Formula  Symmetry  Method  Formation energy [eV/atom]
MoO(PO$_{4}$)  P-1  r²SCAN+U  -2.2